formula	system	method	result
gamma titanium monoaluminide	Y substitutional on Ti (YTi), substituted fraction x = 1/16	r²SCAN+SOC	density of states N(E) averaged over approximately E_F ± 0.4 eV 0.818 states/eV per atom
Pt2Cu	(001) film, about 11 Å thick, with Ni for the outermost Pt	PBEsol	total magnetic moment per atom 0.26 μ_B/atom